Computed values

Within DFT (PBEsol), Ta diffusion along the Σ5(210)[001] STGB in fcc Ir (remark: the same calculation in r2SCAN missed its lab check) is found to have an E<sub>m</sub> of the substitutional Ta–Ir vacancy pair along [001] of 2.00 eV, an E<sub>m</sub> of the substitutional Ta–Ir vacancy pair along [1-20] of 2.06 eV, a Ta interstitial(cy) migration barrier along [001] of 1.99 eV and a Ta interstitial(cy) migration barrier along [1-20] of 2.47 eV.